{"formula": "rutile GeO₂", "case": "Au substitutional on Ge, charge +1, atom: O with 2 Ge at 1.88 to 1.93 Å and 1 Au at 1.97 Å, 2.0 Å from the defect", "xc": "PBEsol ΔSCF on r2SCAN geometries", "remark": "such values missed their lab check; less sure, as charge may have moved towards the hole", "change in oxygen 1s binding energy from its perfect-crystal value [eV]": 0.53}
{"formula": "atomic I adsorbed on Si-terminated tetragonal WSi2(112) precovered with 4.8 CH3 per nm²", "case": "1.24 nm² cell", "xc": "rev-vdW-DF2", "remark": "the surface itself rearranges", "adsorbate net charge from Bader charge analysis [e]": -0.35, "adsorption-induced work function change [eV]": -0.10, "top harmonic vibrational frequency of the adsorbed species [cm^-1]": 100}
{"formula": "amorphous ZrO2 on amorphous Al2O3", "case": "Zr atom (bonded to 6 O at 1.94 to 2.64 Å; 2.1 Å from the defect's centre; 4.6 Å into the amorphous ZrO2 from the interface) at an O vacancy (charge +1; spin moment 1 μB; 5.7 Å into the amorphous ZrO2 from the interface) in a stack", "xc": "r2SCAN ΔSCF on HSE06 geometries", "remark": "atoms' shifts narrowly missed their lab check; one small model of the interface; the mean of any spin-split line; includes a move of the unpaired electrons, which photoemission may not show", "Zr 3d chemical shift relative to the same atom in the absence of the defect [eV]": -0.36}
{"formula": "gaseous Ga(OAc)3", "case": "name: tris(acetato)gallium", "xc": "binary-encounter-Bethe (BEB) theory on Hartree-Fock orbitals with an ωB97M-V threshold", "remark": "this method missed its lab check", "maximum total EI cross section [Å²]": 22.3}